Simulation summary

At the LAK on r²SCAN geometries level, a Zn atom (bonded to 4 O; 3.96 Å from the defect) at an O vacancy (charge +2; the missing O was bonded to 2 In and 1 Zn; nearest metals In at 2.0 Å, In at 2.1 Å, Zn at 2.8 Å, Zn at 3.5 Å and Ga at 3.6 Å) in amorphous InGaZnO₄ (remark: such values missed their lab check; a learned potential made the glass; includes a lasting rearrangement of the glass) shows a C_Q (e²qQ/h) of ⁶⁷Zn of 33.0 MHz.
According to r²SCAN+rVV10 with HSE06 band edges, Mg substituting for W in 2H-Se₂W (growth conditions chosen to minimise the dopant's formation energy, chemical potentials of -2.88 eV (Mg) and -1.7 eV (W) referenced to the elements) (remark: an unsure finite-size correction; not checked against measurements) has a defect formation energy of the -4 charge state for EF at the valence band edge of 8.46 eV.
At the r²SCAN+rVV10 level, the etch step *Hf + *OH + HF(g) → *Hf-F + H2O(g) (HF turning OH into H2O; once the site has reacted with 1 HF) on a-HfO₂ surface, no adsorbates (lateral cell area of 1.19 nm²) (remark: not checked against measurements; one patch of a glass that a learned potential made) shows a reaction barrier with respect to the adsorbed reactant of 0.16 eV, a TS energy relative to separated reactants of -0.41 eV, a reverse barrier from the adsorbed products of 0.22 eV and an effective activation energy Ea,eff (largest uphill climb from any state to a later one, desorption included) of 0.52 eV.
According to optB88-vdW//rev-vdW-DF2, the SiCl* → Cl* + Si* step on silicon-terminated Mo₃Si(110) (remark: the same calculation in rev-vdW-DF2 missed its lab check) has an intrinsic activation energy of the surface step, from the adsorbed reactant of 0.27 eV.
According to LDA, dual cation-doped m-HfO₂ (P21/c) with Y on 6.25% and Si on 3.12% of cation sites and charge-compensating vacancies on 1.56% of O sites (zero stress, one Hf₂₉Y₂SiO₆₃ special quasirandom structure (SQS)) (remark: not checked against measurements) has a mean optical dielectric constant of 4.85.
According to HSE06-D3(BJ)//r²SCAN+rVV10, the etch step *AlF + HF(g) → *AlF-F + H (on 1 O) (HF splitting its H-F bond) on a-Al₂O₃ surface at a coverage of 7.2 F nm⁻² (at a site with one Al that starts bonded to F at 1.78, O at 1.80, O at 1.88, O at 1.88 and O at 1.88 Å, 1.11 nm² cell) (remark: a surface atom is also pulled from its site; one patch of a glass that a learned potential made; one site of one small amorphous model; the surface is metastable, as it has a lower form) has a computed electronic band gap of the product-adsorbed thin slab, with surface states included of 5.68 eV.
According to PBE0-D3(BJ)//ωB97X-D3(BJ), gaseous MoBr(CO)4⁺ (singlet, cation of: bromotetracarbonylmolybdenum) (remark: a ground state's spin is unsure) has an Eel(S = 1) − Eel(S = 0) of 0.21 eV.
According to rev-vdW-DF2, the band of the in-plane vibration of H bonded to three Ru (the higher in wavenumber of 2 such; one mode per cell) at the reacting site before the step OMe* + H* → MeOH (earlier: MeOH dissociates at a bond to H) on bare Ru(0001) (1.0 nm² cell) (remark: not checked against measurements) has a per-cell infrared absorption intensity for light polarized normal to the surface of 0.1 km/mol.
According to HSE06, a Cu–vacancy defect pair (Cu_Zn–V_Zn) in zincite (OZn) (charge -1, spin 1, about Cs symmetry, nucleus: Cu with 4 O at 1.82 to 1.93 Å, part of the defect and with the most spin) (remark: transition-metal guests' couplings missed their lab check; much of the isotropic part may be the PAW potential's error; the orbital term is left out, and may be large) has an isotropic ⁶³Cu HFCC of -236 MHz.
According to LAK + Landauer transport, the Σ85 (13 1 0)[001] symmetric tilt grain boundary in bcc W (remark: the same calculation in r2SCAN missed its lab check) has an ASR (area-specific resistance) of 0.459 fΩ m², a 1 − T̄ (T̄ = mean electron transmission probability) of 26.4 % and a Landauer conductance divided by cross-sectional area of 0.5758 ×10¹⁵ S/m².
According to ωB97M-V//r²SCAN+rVV10, the etch step *Zr + *OH + HF(g) → *Zr-F + H2O(g) (HF turning OH into H2O; once the site has reacted with 1 HF) on clean (001)-oriented slab of monoclinic ZrO₂ (lateral cell area of 1.07 nm²) (remark: not checked against measurements; a better way to the gas may need less; the surface is metastable, as it has a lower form) has a product desorption energy of 1.81 eV.
At the optB88-vdW//r²SCAN+rVV10 level, the reaction [C4H9S]* + MoO2Cl2 → Cl* + [C4H9S]MoO2Cl at a full inhibitor layer of butanethiol (bound by BuSH → C4H9S* + ½ H2; 5.4 per nm²), less one molecule per cell, on clean Pt(111) surface (lateral cell area: 1.67 nm²) (remark: not checked against measurements; from a constrained structure, not a true saddle; the products lie above the transition state; the top may be a constrained point on the way into the layer) shows a TS energy relative to separated reactants of -0.27 eV.
At the HSE06 level, a single H trapped at an O vacancy in amorphous Ga–Zn–O with an Ga:Zn cation ratio of 1:1 (mean over 4 sites in a 1 Ga + 3 Zn environment) (remark: a learned potential made the glass; not checked against measurements; leaves out levels buried in the valence band; some of its traps are shallow in r2SCAN, and may ionise in a larger cell) shows an occupied Kohn-Sham defect level with respect to the conduction band edge, charge -1 of -1.41 eV.
According to HSE06-D3(BJ)//r²SCAN+rVV10 with a ωB97M-V cluster correction, the etch step (*GeH)(*Si)2SiF + HF(g) + H2O(g) → (*GeH)(*Si)SiF2 + *SiH + H2O(g) (HF breaking the Si-Si back bond, with H2O as the proton's relay) on Si₀.₅Ge₀.₅(100)(2×1) with two H per dimer (one on each atom) (silicon atom with starting bonds of 1.62 Å to fluorine, 2.35 and 2.36 Å to silicon and 2.46 Å to germanium, losing the 2.36 Å bond, 1.22 nm² simulation cell) (remark: r2SCAN+rVV10 missed its lab check on barriers; one random arrangement of the alloy) has a reaction barrier measured from the adsorbed initial state of 1.28 eV, a barrier height relative to the separated reactants of 0.46 eV and a reverse barrier from the adsorbed products of 1.77 eV.
According to r²SCAN + Boltzmann transport with a constant mean free path, LaNi₄Si (space group Cmmm) (relaxed using the r2SCAN functional, c the shortest axis and b the longest) (remark: this method missed its lab check) has an ordinary RH at 295 K (H ∥ a, low-field limit, negative if electron-like) of -0.711 ×10⁻¹⁰ m³/C, an ordinary low-field Hall coefficient RH for B ∥ b at 295 K (negative for electrons) of 0.249 ×10⁻¹⁰ m³/C, an ordinary part of the weak-field Hall coefficient at 295 K for H//c (RH < 0 if electron-like) of -2.80 ×10⁻¹⁰ m³/C and a directionally averaged low-field Hall coefficient R0 at T = 295 K of -1.09 ×10⁻¹⁰ m³/C.
According to HSE06 on r²SCAN geometries, a Ga atom (bonded to 4 O; 2.92 Å from the defect) at an O vacancy holding two H (charge 0; as two H on metals; the missing O was bonded to 1 In, 2 Ga and 1 Zn; nearest metals Zn at 1.9 Å, Ga at 2.0 Å, In at 2.2 Å, Ga at 3.0 Å and Ga at 3.2 Å) in non-crystalline In–Ga–Zn oxide with [In]:[Ga]:[Zn] = 1:2:1 (remark: such values missed their lab check; a learned potential made the glass; includes a lasting rearrangement of the glass) has a ⁷¹Ga quadrupolar coupling constant C_Q of 14.6 MHz.
According to RPBE, Hg substituting for Al at the Σ7 (321)[-111] symmetric tilt grain boundary in fcc Al (GB coverage: 1 Hg/(0.30 nm²), loading: tension along the GB normal, T: 0 K, lateral lattice: fixed, bicrystal: 52 sites, min. width: 4.9 Å, GB spacing: 14 Å) (remark: not checked against measurements; a rearranged structure's, as it gave way in part first, so it may depend much on the loading steps; usually a few % past an instability) has a theoretical tensile strength (peak normal stress) of 5.2 GPa.
According to PBE0-D3(BJ)//ωB97X-D3(BJ), gaseous CCl2I (name: dichloroiodomethyl radical) (remark: not checked against measurements) has an IE_v of 8.13 eV, a vertical EA of 0.88 eV, an EA_adiab of 2.01 eV and a VDE of the anion of 3.02 eV.
According to ωB97M-V//r²SCAN+rVV10, the reaction O-H* + HfCp2Cl2 → O-Hf(C5H5)2Cl* + HCl (first ligand exchange) on α-cristobalite SiO₂(101) surface with a single-silanol density of 4.9 nm⁻² (1.63 nm² slab cell) (remark: r2SCAN+rVV10 missed its lab check on barriers) has an activation energy with respect to the adsorbed reactant of 0.50 eV, a transition state energy with respect to the isolated reactants of -0.44 eV, a reverse barrier from the adsorbed products of 0.35 eV and a maximum uphill energy along the full pathway through desorption, from any state to any later one of 0.59 eV.
According to r²SCAN, a Ga atom (bonded to 4 O; 2.54 Å from the defect) at interstitial H (charge -1; as a hydroxyl; nearest metals Ga at 2.4 Å, Ga at 2.5 Å, Ga at 2.9 Å, In at 3.1 Å and Ga at 3.3 Å) in amorphous In-Ga-Zn oxide (In:Ga:Zn = 1:4:1) (remark: such values missed their lab check; a learned potential made the glass; metals trap two of the electrons, and in HSE06 such forms are almost never as stable as charge +1) has a ⁷¹Ga quadrupolar coupling constant C_Q of -12.5 MHz and an electric-field-gradient (EFG) asymmetry η of 0.33.
At the r²SCAN-D4//ωB97X-D3(BJ) level, the gas-phase dissociative electron attachment e⁻ + (SiMe2OMe)2O → CH3OSi(CH3)OSi(CH3)2OCH3⁻ + CH3 (parent molecule: 1,3-dimethoxytetramethyldisiloxane) (remark: not checked against measurements) shows a reaction threshold energy from thermochemistry at 0 K of 2.65 eV.
According to ωB97M-V/SMD//B3LYP-D4 with no outer waters, aqueous-phase [GeCl(OH)₄]− (trigonal bipyramidal, S = 0) has a Ge-Cl bond order (Wiberg) of 0.37, a min. Ge–O(hydroxo) Wiberg bond order (WBO) of 0.67 and a WBI_max(Ge–OH) of 0.74.
At the HISS level, a P–H defect pair (P_Si–Hᵢ) in beta-N₄Si₃ (space group P6₃/m) (spin-polarized, total moment 0 μB at charge state 0 and 1 μB at charge state -1) (remark: it has rearranged away from the named sites; one charge is never the lowest (negative U); from an extrapolated curve; such values missed their lab check) shows a Franck–Condon shift dFC in charge state -1, from the geometry of charge state 0 of 2.00 eV and a S (q = -1, from the q = 0 geometry) of 50.
According to B2GP-PLYP-D3(BJ)//ωB97X-D3(BJ), the gas-phase dissociation RuCp(allyl) → RuCp + allyl (remark: not checked against measurements) has a bond dissociation energy at 0 K of 4.10 eV.